PET-OMat-S (machine-learned potential) run on TaNbN2 (No. 156) finished: lowest optical phonon frequency at Γ (imaginary shown as negative) = 76.00 cm-1
GGA-PBE run on MgIn (R-3m) finished: average DOS within approximately ±0.2 eV of the Fermi level = 0.379 states/eV per atom, average band velocity magnitude at E_F = 12.10 10⁵ m/s
PET-OMat-S (machine-learned potential) run on IrCo2Ni (No. 156) finished: formation energy = 0.05 eV per atom
GGA-PBEsol run on NaZnP (No. 129) finished: lowest optical phonon frequency at Γ (imaginary shown as negative) = 113.0 cm-1
RPBE run on Hf3ZrO8 (No. 121) (remark: doubtful: it includes the strain energy of another functional's geometry) finished: relative energy vs. P-4m2 ordering = 0.414 meV atom⁻¹
AM05 run on Ti2MoN3 (No. 164) finished: average DOS within approximately ±0.2 eV of the Fermi level = 0.505 states/eV per atom
LDA run on MgCdS2 (P3m1) finished: average volume per atom = 23.0 Å3/atom
GGA-PBE run on V12AlSn3 (No. 47), P = 20 GPa finished: average volume per atom = 13.5 Å3/atom
HSE03 run on 4H-ZnS finished: computed direct band gap = 3.285 eV [lab value: band gap = 3.85 eV (4H)]
GW (G0W0 from PBE) run on HfSSe (No. 156) finished: computed energy gap = 1.26 eV
PBE+U run on Na2ZnMnF7 (No. 74) finished: highest spin moment of any atom = 3.830 Bohr magnetons
PBE+U run on DyGd2Au2Ga9 (No. 12) finished: average volume per atom = 19.6 Å3/atom